Computed values

Formula & Space group & Case & Theory & Remark & Result \\
\hline
Pb4 S1 Se2 Te1 & P4/mmm & +0.5% equibiaxial strain in (001) & PET-MAD-S 1.6 (machine-learned potential) & - & average volume per atom 30.6 Å³ per atom \\
Mo3 Ta1 Ti2 & Pm & - & AM05 & - & electronic density of states near the Fermi level (within about 0.4 eV) 0.918 states/eV per atom \\
Ge1 Si3 & P-6m2 & - & r2SCAN meta-GGA & - & frequency of the lowest Γ-point optical mode (negative values denote imaginary frequencies) 73.69 cm^-1 \\
F1 In1 Se1 & C2/m & - & HSE06+D3(BJ) & without LO-TO splitting & top zone-centre optical mode 390 cm^-1 \\
Hf1 S6 Se2 Sn3 & R-3m & - & GW (G0W0@r2SCAN) & - & computed band gap E_g 1.42 eV \\
Ga1 Mn1 Si1 & I4/mmm & - & HSE06 hybrid DFT & - & electronic density of states near the Fermi level (within about 0.2 eV) 0.207 states/eV per atom \\
In1 K1 Se1 & Cmcm & same cell size and shape as KAuSe & GGA-PBEsol & - & electronic density of states near the Fermi level (within about 0.2 eV) 0.408 states/eV per atom \\
Ga1 Ge1 K1 S4 & I-4 & same cell size and shape as KGaSnS4 & GGA-PBEsol & - & frequency of the lowest Γ-point optical mode (negative values denote imaginary frequencies) 69.62 cm^-1; mean clamped-ion dielectric constant 4.804; orientationally averaged refractive index in the long-wavelength limit 2.192; optical birefringence (extraordinary minus ordinary) -0.031 \\